First-principles data

Q: What does r2SCAN+rVV10 give for a top Y atom (originally bonded to 8 F) carrying 2 CH3 (the surface has 2 F fewer) on YF3(010) (surface area of 1.66 nm² per cell)?
A: The Bader charge of the Y atom is 2.33 e, the total Bader charge of the ligands is -1.35 e, the outward displacement of the Y atom is 0.01 Å, the length of the Y atom's shortest bond to the surface is 2.25 Å and the number of the Y atom's remaining bonds to the surface is 6.